Computed values

Crystal  Space group  System  Method  Remark  Relative energy vs. P1 ordering [meV atom⁻¹]
GeInO₇ScSi  C2  C2 order with 100% unlike pairs  LAK  doubtful: it includes the strain energy of another functional's geometry  0.746
AlAs₂Ga  Cm  Cm order  GGA-PBEsol  doubtful: it includes the strain energy of another functional's geometry  -0.838